Simulation summary

compound & symmetry & method & density [g/cm³] & energy above competing phases [meV/atom] & cohesive energy [eV/atom] \\
\hline
N2SrZn2 & P-3m1, #164 & r²SCAN & 6.10 & -5 & 3.29 \\